Compound	Space group	Theory	Electronic density of states near the Fermi level (within about 0.2 eV) [states/eV per atom]	avg. Fermi velocity v_F [10⁵ m/s]
PdPt₂Y	P4/mmm, #123	MS2	0.733	3.780